Calculations on SSc4Te5 in C2/m, monoclinic with r²SCAN+rVV10 (remark: without scattering by electrons; metallic, and in good metals electrons carry most of the heat; the lattice part leaves out scattering by electrons, so may be too high) yield a lattice thermal conductivity along a at 300 K by the Boltzmann equation in r2SCAN of 2.16 W/(m K), a lattice thermal conductivity along b at 300 K by the Boltzmann equation in r2SCAN of 3.60 W/(m K), a lattice thermal conductivity along c at 300 K by the Boltzmann equation in r2SCAN of 1.67 W/(m K), a mean lattice thermal conductivity with one isotope of each element at 300 K by the Boltzmann equation in r2SCAN of 2.51 W/(m K) and a lattice thermal conductivity in its best direction at 300 K by the Boltzmann equation in r2SCAN of 3.60 W/(m K).

With r²SCAN, we obtain for the (211) facet of CSi7 in P-43m, cubic a surface energy of 1.23 J/m².

Calculations on Rh2Sr2Zn in Immm, orthorhombic with r²SCAN yield a formation energy of -0.37 eV per atom.

Calculations on Ba2O6SrTe in R-3, rhombohedral with DD-r²SCANH with spin-orbit coupling yield a calculated band gap of 6.72 eV.

With r²SCAN+rVV10, we obtain for the (110) facet of sinoite (N2OSi2) a surface energy of 2.17 J/m².

Calculations on GaSc in Pm-3m, cubic with r²SCAN yield a spin polarisation of the current, negative for the minority spin of 0.00 %, a lowest plasma frequency of any direction of 3.82 eV, a highest plasma frequency of any direction of 3.82 eV, a resistivity times mean free path of 19.9 10⁻¹⁶ Ω m², a resistivity times mean free path, along the best axis of 19.9 10⁻¹⁶ Ω m² and a resistivity times mean free path, along the worst axis of 19.9 10⁻¹⁶ Ω m².

Calculations on GaGeTi in Cmcm, orthorhombic with r²SCAN yield a magnetic moment of 0.00 μB per atom.

With r²SCAN, we obtain for O4SbTl in P2_1/c, monoclinic a lattice thermal conductivity along a at 300 K by the Boltzmann equation in r2SCAN of 6.22 W/(m K), a lattice thermal conductivity along b at 300 K by the Boltzmann equation in r2SCAN of 6.74 W/(m K), a lattice thermal conductivity along c at 300 K by the Boltzmann equation in r2SCAN of 7.80 W/(m K), a free path beyond which half of the heat is carried at 300 K by the Boltzmann equation in r2SCAN of 18.0 nm, a mean lattice thermal conductivity with one isotope of each element at 300 K by the Boltzmann equation in r2SCAN of 7.15 W/(m K) and a share of the heat-carrying phonons' scattering that is by four-phonon collisions at 300 K by the Boltzmann equation in r2SCAN of 9.0 %.

Calculations on In6S7 in P2_1/m, monoclinic with r²SCAN+rVV10 yield a lattice thermal conductivity in its best direction at 300 K by the Boltzmann equation in r2SCAN of 1.28 W/(m K).

Calculations on the (111) facet of Nb8Ru in Fmmm, orthorhombic with r²SCAN+rVV10 yield a surface energy of 2.92 J/m².

With r²SCAN+rVV10, we obtain for Ruddlesden-Popper Ca4O10Ti3 a shear modulus of 90 GPa and a Young's modulus of 229 GPa.

Calculations on Ga2O4Sr in Pnma, orthorhombic with r²SCAN yield a magnetic moment of 0.00 μB per atom.